First-principles data

Crystal & Case & Theory & Shortest Ru_ads–Ru_surf distance [Å] & Shortest C-Ru distance (adsorbate C, surface Ru) [Å] & Shortest H-Ru distance (adsorbate H, surface Ru) [Å] & Shortest C-Al distance (adsorbate C, surface Al) [Å] & Shortest O-Al distance (adsorbate O, surface Al) [Å] & Shortest O-Ru distance (adsorbate O, surface Ru) [Å] \\
\hline
Ru(acac)2(CO)2 adsorbed on Al/Ru-terminated RuAl(110) & acac: acetylacetonate & rev-vdW-DF2 & 2.92 & 1.94 & 1.86 & 2.37 & 1.88 & 2.32 \\